First-principles data

* strontium aluminum silicide Sr3Al2Si2 (C2/m, no. 12), Ge atom occupying an Al lattice site (Ge_Al), 1 in 10: DFT (PBEsol) substitution energy E_sub -0.48 eV
* VMnAl2 (P4/mmm), Co substituting for Mn, 1 in 8: r2SCAN meta-GGA (remark: doubtful: it includes the strain energy of another functional's geometry) substitution energy E_sub 0.09 eV
* ordered Hf1.5Zr1.5Co2Si3 (Amm2, no. 38), Ru atom occupying a Co lattice site (Ru_Co) (site 2 of 2), 1 in 12: SevenNet-0 (machine-learned potential) substitution energy E_sub -0.06 eV
* scandium telluride Sc3Te4 (P-1, no. 2), Se atom occupying a Te lattice site (Se_Te) (4-fold site), 1 in 20: PET-MAD-S 1.6 (machine-learned potential) substitution energy E_sub -0.74 eV
* Hf2Sn2S7Se (Pm), Al substituting for Sn (next to 4 S and 2 Se), 1 in 4: DFT-LDA (remark: doubtful: it includes the strain energy of another functional's geometry) substitution energy E_sub -0.89 eV
* intermetallic La2Ag3GaAl4 (P-4m2, no. 115), Ge atom occupying a Ga lattice site (Ge_Ga), 1 in 4: DFT-LDA (remark: doubtful: it includes the strain energy of another functional's geometry) substitution energy E_sub 0.03 eV
* intermetallic Ti3Nb2Ru5 (P-1, no. 2), Zr atom occupying a Nb lattice site (Zr_Nb), 1 in 6: HSE06 hybrid DFT substitution energy E_sub -0.93 eV
* BaAg2SiSe2Te2 (Fmm2, no. 42), Cl atom occupying a Se lattice site (Cl_Se), 1 in 8: r²SCAN+D4 (remark: doubtful) substitution energy E_sub 0.28 eV
* intermetallic MgLa3In12 (P4/mmm, no. 123), Hf atom occupying a La lattice site (Hf_La) (site 1 of 2), 1 in 6: DFT (PBEsol) (remark: doubtful) substitution energy E_sub 1.86 eV
* majindeite (Mg2Mo3O8), Ag atom occupying a Mo lattice site (Ag_Mo), 1 in 6: DFT (PBEsol) (remark: doubtful: this method may have relaxed the cell to another structure than the given one) substitution energy E_sub 5.20 eV
* intermetallic Sr2ZnIn2 (C2/m, no. 12), Mg atom occupying a Zn lattice site (Mg_Zn), 1 in 6: HSE06 hybrid DFT (remark: doubtful: it includes the strain energy of another functional's geometry) substitution energy E_sub 0.17 eV
* 4H-tin(IV) sulfide (P6₃mc), Er-for-Sn substitution, 1 of 8 replaced: PET-OMat-S (machine-learned potential) (remark: doubtful: it includes the strain energy of another functional's geometry) substitution energy E_sub -2.49 eV
* cesium thallium bromide CsTlBr2 (R-3m, no. 166), Cl atom occupying a Br lattice site (Cl_Br), 1 in 14: HSE06 hybrid DFT (remark: doubtful: it includes the strain energy of another functional's geometry) substitution energy E_sub -0.16 eV
* Pb4Sn3S5Se2 (Cm, no. 8), Ge atom occupying a Sn lattice site (Ge_Sn) (site 1 of 3), 1 in 9: PET-OMat-S (machine-learned potential) substitution energy E_sub 0.53 eV
* intermetallic NbWAl10 (P312, no. 149), Hg atom occupying an Al lattice site (Hg_Al) (site 2 of 5), 1 in 40: SCAN (remark: doubtful: it includes the strain energy of another functional's geometry) substitution energy E_sub 1.64 eV
* Ta4FeP (P4/mcc), Pt substituting for Fe, 1 in 4: r²SCAN+rVV10 substitution energy E_sub -1.12 eV
* cesium lithium iron sulfide CsLiFeS2 (Cmme, no. 67), As atom occupying a S lattice site (As_S), 1 in 12: DFT (PBEsol) (remark: doubtful: the cells may be in different spin or electronic states, so their differences needn't come from the stated change) substitution energy E_sub 1.87 eV
* indium aluminum antimonide In2AlSb3 (Cmc21, no. 36), Zn atom occupying an Al lattice site (Zn_Al), 1 in 4: HSE06 hybrid DFT (remark: doubtful: it includes the strain energy of another functional's geometry) substitution energy E_sub 0.04 eV
* NbOBr2, In atom occupying a Nb lattice site (In_Nb) in a sheet, 1 in 8: r2SCAN meta-GGA substitution energy E_sub 2.69 eV
* ordered ScAs0.25Sb0.75 (Cmmm, no. 65), Se atom occupying an As lattice site (Se_As), 1 in 4: SOGGA (remark: doubtful: it includes the strain energy of another functional's geometry) substitution energy E_sub -0.83 eV
* ordered CdS0.25Se0.25Te0.5 (Amm2, no. 38), I atom occupying a Se lattice site (I_Se), 1 in 4: DFT (PBEsol) substitution energy E_sub 0.61 eV
* uranium copper germanide U3Cu4Ge4 (C2/m, no. 12), As atom occupying a Ge lattice site (As_Ge) (6-fold site), 1 in 12: DFT (PBEsol) substitution energy E_sub -0.20 eV
* tin platinum sulfide Sn4PtS10 (P-3m1, no. 164), P atom occupying a S lattice site (P_S) (site 3 of 5), 1 in 30: MACE-MPA-0+D3(BJ) (machine-learned potential) substitution energy E_sub 1.91 eV
* intermetallic V7Ir (I4/mmm, no. 139), Mo atom occupying a vanadium lattice site (Mo_V) (site 2 of 3), 1 in 28: r2SCAN meta-GGA substitution energy E_sub -0.13 eV
* intermetallic Y2AgCu4Ga3 (C222, no. 21), Si atom occupying a Ga lattice site (Si_Ga) (4-fold site), 1 in 9: DFT-LDA (remark: doubtful: it includes the strain energy of another functional's geometry) substitution energy E_sub -0.03 eV
* niobium selenide Nb5Se4 (I4/m, no. 87), Pb atom occupying a Nb lattice site (Pb_Nb) (7-fold site), 1 in 15: PET-OMat-S (machine-learned potential) substitution energy E_sub 2.80 eV
* BiSb5S2Te7 (P1), Ge substituting for Sb (site 2 of 5), 1 in 10: HSE06+D3(BJ) (remark: doubtful: it includes the strain energy of another functional's geometry) substitution energy E_sub 0.27 eV
* Rh4NiZnIn2 (P4/mmm), Au substituting for Zn, 1 in 4: BEEF-vdW (remark: doubtful: it includes the strain energy of another functional's geometry) substitution energy E_sub 1.20 eV
* nickel silicide Ni3Si (Pm-3m, no. 221), Al atom occupying a Ni lattice site (Al_Ni), 1 in 24: OFR2 (remark: doubtful: it includes the strain energy of another functional's geometry) substitution energy E_sub -0.19 eV
* titanium gold zinc carbide Ti4AuZnC2 (P-6m2, no. 187), Sn atom occupying a Zn lattice site (Sn_Zn), 1 in 4: HSE06 hybrid DFT substitution energy E_sub -1.38 eV
* potassium zirconium niobium oxide K3ZrNb2O9 (P-3m1, no. 164), Sb atom occupying a Nb lattice site (Sb_Nb), 1 in 6: HSE06 hybrid DFT substitution energy E_sub 4.91 eV
* ZrCo2Al (Fm-3m), Ga substituting for Al, 1 in 8: r2SCAN meta-GGA substitution energy E_sub 0.35 eV